[DFT (PBE)] Dy2TbCoAu2 (P2_1/m): atomic volume = 23 Å^3/atom
[DFT-LDA] PbSnSSe (P-6m2), at 0.5 GPa: calculated energy gap = 0.2 eV
[DFT (PBE)] NaCd2 (Fd-3m): atomic volume = 26 Å^3/atom
[r2SCAN+rVV10] ScPbSbBr2 (P-6m2): E_form = -0.6 eV/atom
[DFT (PBE)] zinc-blende Si0.5Sn0.5: atomic volume = 28 Å^3/atom
[DFT (PBEsol)] CuPt-ordered InGaP2 (R3m), +1.5% uniaxial strain along [0001]: atomic volume = 23 Å^3/atom
[DFT (PBE)] TaWC2 (R-3m), +3.6% uniaxial strain along [0001]: average strain perpendicular to the loading direction = -1.028 %
[DFT (PBE)] AlScInN3 (Imm2): CBM effective mass = 0.53 m_0
[DFT (PBEsol)] ordered Hf0.5Zr0.5TaO4 (Pm): DOS within ~0.4 eV of E_F = 0.394 states/eV per atom
[DFT (PBE)] CuInF4 (Cmmm) (remark: doubtful): DOS within ~0.2 eV of E_F = 0.251 states/eV per atom, DOS spin polarization near E_F = -73.40 %
[DFT (PBE)] Y3TaO7 (Cmcm), +2% biaxial strain in the (001) plane, other dimensions held: harmonic average of the effective mass of holes over crystal directions = 1.711 m_0, mean in-plane normal stress in the tension-positive convention = 6.359 GPa
[DFT (PBE)] ordered Ga0.6Al0.4Sb (R3m), +3% uniaxial strain along [11-20] (remark: doubtful: the gap is so narrow that the bands may be crossed or inverted): calculated direct gap E_g,dir = 0.037 eV; vs measured: Ga0.6Al0.4Sb (alloy, F-43m): band gap 1.16 eV (300 K, cast ingot, p-type 8.6e17 to 2.8e18 cm-3, optical)
[GW (G0W0 from LDA)] cubic potassium metaniobate: calculated energy gap = 2.6 eV
[PBE+D3(BJ)] ordered HfS0.5SeTe0.5 (P3m1), at 2 GPa: unit-cell edge length a = 3.669 Å, lattice constant c = 12.02 Å, mass per unit volume = 7.995 g/cm^3, average nearest-neighbor distance = 2.644 Å, d_min(Hf–first shell) = 2.538 Å, longest Hf bond length in the first coordination shell = 2.859 Å
[DFT (PBEsol)] SiGe3O8 (Immm), at 3 GPa: atomic volume = 9 Å^3/atom
[DFT (PBEsol)] Sc5AlN6 (C2/m): mass per unit volume = 4.336 g/cm^3, average nearest-neighbor distance = 2.174 Å, unit-cell edge length a = 13.61 Å, cell length b = 3.119 Å, lattice constant c = 6.225 Å, angle between the a and c axes of the conventional cell = 103.2 deg